Computed values

We ran LDA on CoPt3Cu3 (R3m) and found that its total magnetic moment per atom is 0.23 μB per atom.
We ran HSE06 on a Fe7Si(100) slab (I4/mmm) (thickness t = 7.9 Å) and found that its total magnetic moment per atom is 2.41 μB per atom.
When a nanosheet of MoTlOI4 (C2) (3 layers thick) is calculated with optB86b-vdW+U (remark: not the ground state), the total magnetic moment per atom is 0.14 μB per atom.
When an In2MnZr2S6(010) slab (C2/m) (thickness t = 5.4 Å) is calculated with r²SCAN+rVV10 (remark: not the ground state), the total magnetic moment per atom is 0.45 μB per atom.